Computed values

## AsW (Pnma), +3% biaxial strain in the (001) plane
r²SCAN results
density of electronic states g(E) within roughly 0.2 eV on either side of the Fermi level: 0.410 states/eV per atom
strain-induced change in total energy: 19.40 meV atom⁻¹
average in-plane normal stress (+ tensile, − compressive): 5.703 GPa

## FePtRh (I4mm)
LDA (VWN) results
remark: not the ground state
density of electronic states g(E) within roughly 0.2 eV on either side of the Fermi level: 1.362 states/eV per atom
mean Fermi speed: 3.406 10⁵ m/s
spin polarization ratio near the Fermi energy: 25.70 %
highest spin moment of any atom: 2.478 Bohr magnetons

## Mo5Ti3 (P4/mmm), -2.4% biaxial strain in the (110) plane
HSE results
density of electronic states g(E) within roughly 0.2 eV on either side of the Fermi level: 0.861 states/eV per atom
strain-induced change in total energy: 11.51 meV atom⁻¹
average in-plane normal stress (+ tensile, − compressive): -5.162 GPa

## CuHfPd (I4mm), -1.5% biaxial strain in the (110) plane
MVS results
density of electronic states g(E) within roughly 0.2 eV on either side of the Fermi level: 0.357 states/eV per atom
mean Fermi speed: 5.268 10⁵ m/s

## AgAlY (C2/m)
HSE12s results
density of electronic states g(E) within roughly 0.2 eV on either side of the Fermi level: 0.458 states/eV per atom
energy relative to the Imm2 phase: 28.45 meV atom⁻¹

## SnTa5 (Cmmm)
SOGGA results
density of electronic states g(E) within roughly 0.2 eV on either side of the Fermi level: 0.707 states/eV per atom

## Co2NbPb (Fm-3m), on the lattice of NbCo2Sn
SCAN results
density of electronic states g(E) within roughly 0.2 eV on either side of the Fermi level: 0.345 states/eV per atom
mean Fermi speed: 3.418 10⁵ m/s
spin polarization ratio near the Fermi energy: 91.26 %
highest spin moment of any atom: 1.430 Bohr magnetons

## Ni2Si2Zr (I4/mmm), +1% biaxial strain in the (100) plane
HSE12 results
density of electronic states g(E) within roughly 0.2 eV on either side of the Fermi level: 0.323 states/eV per atom
strain-induced change in total energy: 2.718 meV atom⁻¹
average in-plane normal stress (+ tensile, − compressive): 3.066 GPa

## FePt6Pd (Pmm2)
HISS results
density of electronic states g(E) within roughly 0.2 eV on either side of the Fermi level: 0.455 states/eV per atom
spin polarization ratio near the Fermi energy: -51.40 %
highest spin moment of any atom: 3.530 Bohr magnetons

## As3MoPRe (Cm)
r²SCAN results
density of electronic states g(E) within roughly 0.2 eV on either side of the Fermi level: 0.435 states/eV per atom

## Ti2MnIr2PdAl2 (P-4m2), +0.8% biaxial strain in the (001) plane
TM results
density of electronic states g(E) within roughly 0.2 eV on either side of the Fermi level: 0.336 states/eV per atom

## L12 AgPt3 (Pm-3m), +2.25% uniaxial strain along [111]
HSE results
density of electronic states g(E) within roughly 0.2 eV on either side of the Fermi level: 0.550 states/eV per atom

## β-molybdenum diboride (R-3m)
OFR2 results
density of electronic states g(E) within roughly 0.2 eV on either side of the Fermi level: 0.313 states/eV per atom

## Ni2SiV (P21/m), at 15 GPa
WC results
density of electronic states g(E) within roughly 0.2 eV on either side of the Fermi level: 0.663 states/eV per atom

## CoIr8 (I4/mmm)
GGA-PBEsol results
density of electronic states g(E) within roughly 0.2 eV on either side of the Fermi level: 0.989 states/eV per atom
Hill shear modulus: 230.0 GPa
E_VRH: 573.0 GPa
elastic tensor component C11: 707.5 GPa
elastic tensor component C12: 168.1 GPa
elastic tensor component C13: 251.3 GPa

## CoMo2Ni (P4/mmm), on the lattice of Mo2RhCo
r2SCAN+rVV10 results
density of electronic states g(E) within roughly 0.2 eV on either side of the Fermi level: 0.801 states/eV per atom
spin polarization ratio near the Fermi energy: 16.40 %
highest spin moment of any atom: 1.428 Bohr magnetons

## V5Ru3 (P4/mmm)
GGA-PBEsol results
density of electronic states g(E) within roughly 0.2 eV on either side of the Fermi level: 1.070 states/eV per atom
Hill shear modulus: 105.8 GPa
E_VRH: 279.5 GPa
elastic tensor component C11: 407.3 GPa
elastic tensor component C12: 206.1 GPa
elastic tensor component C13: 175.8 GPa

## CuSe (I4/m), on the lattice of AuSe
SCAN results
density of electronic states g(E) within roughly 0.2 eV on either side of the Fermi level: 0.446 states/eV per atom

## In3B2P5 (P4/mmm)
GGA-PBEsol results
density of electronic states g(E) within roughly 0.2 eV on either side of the Fermi level: 0.343 states/eV per atom

## Ir4SnZn3 (I4/mmm)
HSE results
density of electronic states g(E) within roughly 0.2 eV on either side of the Fermi level: 0.187 states/eV per atom
Hill shear modulus: 103.5 GPa
E_VRH: 269.5 GPa
elastic tensor component C11: 377.9 GPa
elastic tensor component C12: 127.5 GPa
elastic tensor component C13: 173.1 GPa

## Mn5Zn (Cmmm)
LDA results
density of electronic states g(E) within roughly 0.2 eV on either side of the Fermi level: 1.031 states/eV per atom
spin polarization ratio near the Fermi energy: 46.06 %
highest spin moment of any atom: 2.348 Bohr magnetons

## AgSe3Sn2 (Immm), +2% biaxial strain in the (001) plane
MS0 results
density of electronic states g(E) within roughly 0.2 eV on either side of the Fermi level: 0.356 states/eV per atom

## Mo5Ru (P4/mmm)
r²SCAN results
density of electronic states g(E) within roughly 0.2 eV on either side of the Fermi level: 0.975 states/eV per atom

## L12 AgCu3
HSE results
density of electronic states g(E) within roughly 0.2 eV on either side of the Fermi level: 0.272 states/eV per atom